Simulation summary

With PBEsol, we obtain for the band of the skeletal bend at SiH2 bonded to N and O (mixed with the skeletal bend at C bonded to three C and N; rock of CH3 bonded to C; one mode per cell) at the reacting site before the step O-SiH2(NHtBu)* + H2O → O-SiH2(OH)* + tBuNH2 (earlier: SiH2(NHtBu)2 binds at O-H and loses NHtBu as tBuNH2) on amorphous InGaZnO4 with 6.9 OH per nm² (1.2 nm² cell) (remark: not checked against measurements; one small patch, and a learned potential made the glass; rough, from few k-points) an infrared intensity (per cell, summed over both in-plane directions) of 21 km/mol.
With rev-vdW-DF2, we obtain for the band of the bend of OH bonded to Si (mixed with the motion of the slab's own bonds; the lower in wavenumber of 2 such; one mode per cell) at the reacting site after the step O-HfCl3* + MeNH2 → O-HfCl2(NHMe)* + HCl (earlier: HfCl4 binds at O-H and loses Cl as HCl) on α-cristobalite SiO2(101) with a single-silanol density of 4.9 nm⁻² (1.6 nm² supercell) (remark: not checked against measurements; the product may have lower forms; less sure, as it couples to atoms that were held) an infrared intensity (per cell, field normal to the surface) of 99 km/mol.
Calculations on the band of the torsion of OH bonded to Hf (mixed with the bend of OH bonded to Hf; motion of the slab's own bonds; one mode per cell) at the reacting site after the step O-H* + O-Hf(OH)3* → (O)2Hf(OH)2* + H2O (earlier: HfCl4 binds at O-H and loses Cl as HCl, then H2O replaces the grafted group's Cl with OH, releasing HCl (three times)) on hydroxylated monoclinic HfO2(-111), with 2.3 terminal OH and 2.3 bridging OH per nm² (1.3 nm² cell) with PBEsol (remark: not checked against measurements; the product may have lower forms; less sure, as it couples to atoms that were held) yield an infrared intensity (per cell, field normal to the surface) of 42 km/mol.
With rev-vdW-DF2, we obtain for the band of the antisymmetric deformation of CH3 bonded to Al (2 modes per cell) at the reacting site after the step AlMe3 → AlMe2* + Me* on Ru(0001), with a quarter layer of O in hcp hollows (2×2) (1.0 nm² supercell) (remark: not checked against measurements; the product may have lower forms) an infrared intensity (per cell, field normal to the surface) of 0.2 km/mol.
With PBEsol, we obtain for the band of the antisymmetric Hf-N stretch of NH2 bonded to Hf (mixed with the motion of the slab's own bonds; the higher in wavenumber of 2 such; one mode per cell) at the reacting site after the step N-H* + N-Hf(NH2)3* → (N)2Hf(NH2)2* + NH3 (earlier: HfCl4 binds at N-H and loses Cl as HCl, then NH3 replaces the grafted group's Cl with NH2, releasing HCl (three times)) on (0001) face of beta-Si3N4 carrying 6.0 NH2 sites and 6.0 NH sites per nm² (1.5 nm² supercell) (remark: not checked against measurements; the product may have lower forms; less sure, as it couples to atoms that were held; rough, from few k-points) an infrared intensity (per cell, summed over both in-plane directions) of 210 km/mol.
Calculations on the band of the C-C stretch of CH bonded to two C and Hf (mixed with the bend of CH bonded to two C and Hf; C-C stretch of CH3 bonded to C; the highest in wavenumber of 3 such; 2 modes per cell) at the reacting site after the step Si-H* + Hf(MeCp)2Me(OMe) → Si-Hf(MeCp)2(OMe)* + CH4 on 2×1-reconstructed (100) face of silicon with one hydrogen atom chemisorbed on every dimer atom (1.2 nm² supercell) with PBEsol (remark: not checked against measurements; the product may have lower forms; rough, from few k-points) yield an infrared intensity (per cell, summed over both in-plane directions) of 33 km/mol.